DFT results

r2SCAN+rVV10 predicts that PtMnMgCuSe₄ (space group P4/nmm, #129) has an atomic volume of 19 A^3/atom. DFT-HSE06 gives CuLi₂SiO₄ (space group C2/c, #15) a theoretical bandgap of 4.0 eV.